Computed values

DFT (PBEsol) run on antipolar orthorhombic Pbca Hf₀.₅Zr₀.₅O₂ with a lutetium cation fraction of 6.25% and a compensating oxygen-vacancy concentration of 1.56% of O sites, lattice-matched to the polar phase's (111) plane under +2% biaxial strain, own minimum-energy orientation, cation disorder from a single Hf₁₅Zr₁₅Lu₂O₆₃ SQS (remark: not checked against measurements) finished: energy relative to the polar Pca21 film = -6.6 meV per formula unit
DFT (r2SCAN) run on Mn at the (11-24)[1-100] symmetric tilt grain boundary in hcp Ru, one solute atom per 0.65 nm² (remark: only its sign was checked against measurements; the host has moments that may be an artifact) finished: Rice-Wang change in the work of separation per solute atom (negative if embrittling) (solute at its most stable site on either fracture surface) = -0.83 eV, change in the work of separation per area (solute at its most stable site on either fracture surface) = -0.21 J/m²
r2SCAN + defect scattering theory run on Al₃Ni [Pnma], interstitial nitrogen atom paired with an aluminum-site vacancy, vacancy at the Al 8d Wyckoff position (remark: not checked against measurements; only metastable, as the same atoms are lower as a pair) finished: residual resistivity in the dilute limit (averaged over directions) = 46.1 μΩ cm per at.%, residual resistivity in the dilute limit (along a) = 51.2 μΩ cm per at.%, residual resistivity in the dilute limit (along b) = 39.4 μΩ cm per at.%, residual resistivity in the dilute limit (along c) = 47.8 μΩ cm per at.%
r2SCAN+rVV10 run on hydroxyl-covered (0001) face of alpha-Al₂O₃ with 15.3 bridged OH groups/nm², band of the O-H stretch of weakly hydrogen-bonded OH bonded to two Al (the lower in wavenumber of 2 such; one mode per cell) at the reacting site before the step O-SiMe3* + TiCl4 → O-TiCl3* + SiMe3Cl (earlier: SiMe3(NMe2) binds at O-H and loses NMe2 as HNMe2), in-plane cell area of 1.4 nm² (remark: such values missed their lab check in r2SCAN+rVV10) finished: harmonic wavenumber = 3853 cm-1, harmonic wavenumber with D in place of H = 2803 cm-1
HSE06 on r2SCAN geometries run on single interstitial Rh atom in a-Ta₂O₅, defect charge +1, EF at mid-gap, mean over cells (lowest-energy site in each) (remark: not checked against measurements; a learned potential made the glass) finished: solution energy (against a free Rh atom) = -3.49 eV
ωB97M-V/SMD//B3LYP-D4 run on the first transition state in the aqueous cleavage of the Si-N bond of Si(NHSiH3)(NH2)2-NHSiH3 (a cluster model of silicon nitride) by H2F3⁻, 3 further explicit waters, etchant at 1 mol/L, associative path; at this point: Si-F forms finished: Si-N Wiberg bond order (bond to the leaving group) = 0.81, intrinsic atomic orbital charge on the central Si = 1.76 e, intrinsic atomic orbital charge on the leaving N = -1.19 e, Si-F Wiberg bond order (forming bond) = 0.06
optB86b-vdW on r2SCAN geometries run on Mo₃Si (trimolybdenum silicide) [Pm3̄n], sodium diffusion via vacancies, Mo-site substitutional–vacancy pair, vacancy also on the Mo site (remark: not checked against measurements) finished: solute-vacancy binding energy (positive if they attract) = 1.01 eV
RPBE on rescaled r2SCAN geometries run on Hf (hafnium) [P6₃/mmc], interstitial chlorine atom, lowest-energy site, Cl coordinated by 6 Hf, relative to gas-phase Cl₂ (remark: not checked against measurements) finished: solution energy (without zero-point energy) = -0.06 eV, solution energy (with zero-point energy from r2SCAN) = -0.01 eV